{"compound": "(1 0 0)-oriented In2S3 surface", "space_group": "Imm2", "system": "slab thickness = 11.8 Å", "method": "DFT-HSE06", "average distance from each atom to its closest neighbor [angstrom]": 2.412, "distance between the top and bottom atomic planes of the slab [angstrom]": 12.14, "minimum nearest-neighbour distance [angstrom]": 2.370}
{"compound": "(1 1 0)-oriented NaBaHgBi surface", "space_group": "F-43m", "system": "slab thickness = 8.5 Å", "method": "DFT-HSE06", "average distance from each atom to its closest neighbor [angstrom]": 3.395, "distance between the top and bottom atomic planes of the slab [angstrom]": 6.710, "minimum nearest-neighbour distance [angstrom]": 3.244}
{"compound": "(10-10)-oriented WB4 surface", "space_group": "P63/mmc", "system": "slab thickness = 10.2 Å", "method": "DFT-r2SCAN", "average distance from each atom to its closest neighbor [angstrom]": 1.805, "distance between the top and bottom atomic planes of the slab [angstrom]": 8.355, "minimum nearest-neighbour distance [angstrom]": 1.647}
{"compound": "(11-20)-oriented Ir3Si2 surface", "space_group": "P-3m1", "system": "slab thickness = 6.0 Å", "method": "DFT-r2SCAN", "average distance from each atom to its closest neighbor [angstrom]": 2.373, "distance between the top and bottom atomic planes of the slab [angstrom]": 4.035, "minimum nearest-neighbour distance [angstrom]": 2.345}
{"compound": "(0 1 0)-oriented In2AlP3 surface", "space_group": "Cm", "system": "slab thickness = 18.3 Å", "method": "DFT-HSE06", "average distance from each atom to its closest neighbor [angstrom]": 2.426, "distance between the top and bottom atomic planes of the slab [angstrom]": 16.87, "minimum nearest-neighbour distance [angstrom]": 2.334}
{"compound": "(1 1 0)-oriented L10 FeNi surface", "system": "slab thickness = 8.7 Å", "method": "DFT-PBEsol", "average distance from each atom to its closest neighbor [angstrom]": 2.439, "distance between the top and bottom atomic planes of the slab [angstrom]": 6.961, "minimum nearest-neighbour distance [angstrom]": 2.422}
{"compound": "(0 1 0)-oriented BaMgF4 surface", "space_group": "Cmcm", "system": "slab thickness = 21.6 Å", "method": "DFT-HSE06", "average distance from each atom to its closest neighbor [angstrom]": 2.077, "distance between the top and bottom atomic planes of the slab [angstrom]": 19.66, "minimum nearest-neighbour distance [angstrom]": 1.922}
{"compound": "VNi", "system": "(110) film, about 9 Å thick ({100} on the underlying cubic axes), with Pd for the outermost Ni", "method": "DFT-PBEsol", "average distance from each atom to its closest neighbor [angstrom]": 2.485, "thickness d from the bottommost to the topmost atom [angstrom]": 7.327, "nearest-neighbor distance between a substituted site and the rest of the film [angstrom]": 2.557}
{"compound": "(1 0 0)-oriented MgLa2SiO6 surface", "space_group": "I4/m", "system": "slab thickness = 5.4 Å", "method": "DFT-HSE06", "average distance from each atom to its closest neighbor [angstrom]": 1.886, "distance between the top and bottom atomic planes of the slab [angstrom]": 4.662, "minimum nearest-neighbour distance [angstrom]": 1.673}
{"compound": "(1 1 0)-oriented Co4Pt4Ni surface", "space_group": "I4/mmm", "system": "slab thickness = 11.2 Å", "method": "DFT-PBEsol", "average distance from each atom to its closest neighbor [angstrom]": 2.537, "distance between the top and bottom atomic planes of the slab [angstrom]": 9.460, "minimum nearest-neighbour distance [angstrom]": 2.405}
{"compound": "(10-11)-oriented Ta3C2 surface", "space_group": "R-3c", "system": "slab thickness = 4.5 Å", "method": "DFT-r2SCAN", "average distance from each atom to its closest neighbor [angstrom]": 2.072, "distance between the top and bottom atomic planes of the slab [angstrom]": 3.240, "minimum nearest-neighbour distance [angstrom]": 2.043}
{"compound": "(10-10)-oriented Hf6Sb2As surface", "space_group": "P-62m", "system": "slab thickness = 19.4 Å", "method": "DFT-r2SCAN", "average distance from each atom to its closest neighbor [angstrom]": 2.793, "distance between the top and bottom atomic planes of the slab [angstrom]": 17.60, "minimum nearest-neighbour distance [angstrom]": 2.667}
{"compound": "MnCoS2", "space_group": "P-4m2", "system": "sheet, 2 ML", "method": "r2SCAN+D3(BJ)", "average distance from each atom to its closest neighbor [angstrom]": 2.161, "thickness d from the bottommost to the topmost atom [angstrom]": 7.517, "average layer spacing d_avg [angstrom]": 5.063}
{"compound": "Nb2RuAl3", "system": "(10-10) film, roughly 13 angstroms thick, using the ordered phase's crystallographic axes, outermost aluminum atoms replaced by germanium", "method": "DFT-PBEsol", "average distance from each atom to its closest neighbor [angstrom]": 2.607, "thickness d from the bottommost to the topmost atom [angstrom]": 12.14, "nearest-neighbor distance between a substituted site and the rest of the film [angstrom]": 2.477}
{"compound": "Mg3Zr4", "system": "(101) film, ~9 Å thick ({771} of the parent cubic lattice), outermost Mg replaced by Cd", "method": "DFT-PBEsol", "average distance from each atom to its closest neighbor [angstrom]": 2.939, "thickness d from the bottommost to the topmost atom [angstrom]": 8.179, "nearest-neighbor distance between a substituted site and the rest of the film [angstrom]": 2.920}
{"compound": "(0 1 0)-oriented Rb2PdO2 surface", "space_group": "Cmc21", "system": "slab thickness = 16.8 Å", "method": "DFT-HSE06", "average distance from each atom to its closest neighbor [angstrom]": 2.317, "distance between the top and bottom atomic planes of the slab [angstrom]": 15.22, "minimum nearest-neighbour distance [angstrom]": 2.043}
{"compound": "(1 0 0)-oriented TiTa2Ge2 surface", "space_group": "P4/mbm", "system": "slab thickness = 13.4 Å", "method": "DFT-r2SCAN", "average distance from each atom to its closest neighbor [angstrom]": 2.601, "distance between the top and bottom atomic planes of the slab [angstrom]": 12.19, "minimum nearest-neighbour distance [angstrom]": 2.570}
{"compound": "Sc3SeS2", "space_group": "Immm", "system": "(001) surface, 5.6 Å film", "method": "DFT-r2SCAN", "average distance from each atom to its closest neighbor [angstrom]": 2.597, "distance between the top and bottom atomic planes of the slab [angstrom]": 3.785, "minimum nearest-neighbour distance [angstrom]": 2.543}
{"compound": "(0 1 0)-oriented Cd2Hg2STe3 surface", "space_group": "Cm", "system": "slab thickness = 4.5 Å", "method": "DFT-r2SCAN", "average distance from each atom to its closest neighbor [angstrom]": 2.631, "distance between the top and bottom atomic planes of the slab [angstrom]": 3.137, "minimum nearest-neighbour distance [angstrom]": 2.482}
{"compound": "ZrSe2", "space_group": "P63mc", "system": "sheet, 3 ML", "method": "HSE06+D3", "average distance from each atom to its closest neighbor [angstrom]": 2.684, "thickness d from the bottommost to the topmost atom [angstrom]": 15.99, "average layer spacing d_avg [angstrom]": 6.428}
{"compound": "(0 1 0)-oriented TiIr surface", "space_group": "Cmcm", "system": "slab thickness = 4.1 Å", "method": "DFT-r2SCAN", "average distance from each atom to its closest neighbor [angstrom]": 2.602, "distance between the top and bottom atomic planes of the slab [angstrom]": 2.131, "minimum nearest-neighbour distance [angstrom]": 2.602}
{"compound": "BaCu2Al", "system": "(11-20) film, roughly 13 angstroms thick, using the ordered phase's crystallographic axes, outermost barium atoms replaced by strontium", "method": "DFT-PBEsol", "average distance from each atom to its closest neighbor [angstrom]": 2.621, "thickness d from the bottommost to the topmost atom [angstrom]": 10.89, "nearest-neighbor distance between a substituted site and the rest of the film [angstrom]": 3.052}
{"compound": "ScZr5Rh6", "space_group": "Cmmm", "system": "(010) surface, 13.8 Å film", "method": "DFT-r2SCAN", "average distance from each atom to its closest neighbor [angstrom]": 2.756, "distance between the top and bottom atomic planes of the slab [angstrom]": 11.71, "minimum nearest-neighbour distance [angstrom]": 2.637}
{"compound": "(0 0 1)-oriented Pd3AsSe surface", "space_group": "C2/m", "system": "slab thickness = 12.8 Å", "method": "DFT-PBEsol", "average distance from each atom to its closest neighbor [angstrom]": 2.452, "distance between the top and bottom atomic planes of the slab [angstrom]": 10.37, "minimum nearest-neighbour distance [angstrom]": 2.402}